| formula | space group | theory | remark | result |
|---|---|---|---|---|
| Co7Pd2 | P-62m | PET-OMat-S (machine-learned potential) | - | minimum optical phonon frequency ω_min at the Γ point (imaginary modes negative) 48.20 1/cm |
| NdPt₂Zn₃ | P6/mmm | PET-OMat-S (machine-learned potential) | - | minimum optical phonon frequency ω_min at the Γ point (imaginary modes negative) 78.15 1/cm |
| CoPt₂Sc | P4/mmm | SevenNet-l3i5 (machine-learned potential) | - | minimum optical phonon frequency ω_min at the Γ point (imaginary modes negative) 99.54 1/cm |
| Ag₂C₂MgO₆ | R-3 | MACE-MPA-0 (machine-learned potential) | - | minimum optical phonon frequency ω_min at the Γ point (imaginary modes negative) 53.20 1/cm |
| alpha-F₂Kr | I4/mmm | r2SCAN+D3(BJ) | - | minimum optical phonon frequency ω_min at the Γ point (imaginary modes negative) 133.8 1/cm |
| AgBaZn₆ | P4/mmm | PET-MAD-S 1.6 (machine-learned potential) | - | minimum optical phonon frequency ω_min at the Γ point (imaginary modes negative) 13.35 1/cm |
| S₄Sc₄Si | Cc | PET-OMat-S (machine-learned potential) | - | minimum optical phonon frequency ω_min at the Γ point (imaginary modes negative) 81.81 1/cm |
| Nb2W3Pt | Cmmm | SevenNet-l3i5 (machine-learned potential) | - | minimum optical phonon frequency ω_min at the Γ point (imaginary modes negative) 41.97 1/cm |
| Mn₃NSn | Cmcm | DFT-PBEsol | - | minimum optical phonon frequency ω_min at the Γ point (imaginary modes negative) 88.40 1/cm |
| U2NBiSe2 | P-4m2 | SevenNet-0 (machine-learned potential) | - | minimum optical phonon frequency ω_min at the Γ point (imaginary modes negative) -200.6 1/cm |
| HfLaO₆Sb | P312 | DFT-PBEsol | - | minimum optical phonon frequency ω_min at the Γ point (imaginary modes negative) 95.85 1/cm; relative permittivity εr (electronic contribution, averaged over directions) 4.132; absorption edge at α = 10 μm⁻¹ 4.256 eV; R at 589 nm 13.18 %; n at 589 nm 2.140; Im(ñ) at 589 nm 0.000 |
| AlFeReRu | F-43m | DFT-r2SCAN | doubtful | minimum optical phonon frequency ω_min at the Γ point (imaginary modes negative) 140.1 1/cm |
| Ba2Sr2Zn | I4/mmm | PET-MAD-S 1.6 (machine-learned potential) | - | minimum optical phonon frequency ω_min at the Γ point (imaginary modes negative) 36.84 1/cm |
| W₄Zr₅ | I4/mmm | PET-OMAD-S (machine-learned potential) | - | minimum optical phonon frequency ω_min at the Γ point (imaginary modes negative) 67.12 1/cm |
| Ge₃PtSSe₃ | Cm | DFT-r2SCAN | doubtful: it relaxed to a cell whose proportions differ from the given one's by over 8% | minimum optical phonon frequency ω_min at the Γ point (imaginary modes negative) 34.14 1/cm |
| Ag₃Ga₂Ni₃ | Pmmm | DFT-PBEsol | - | minimum optical phonon frequency ω_min at the Γ point (imaginary modes negative) 80.43 1/cm |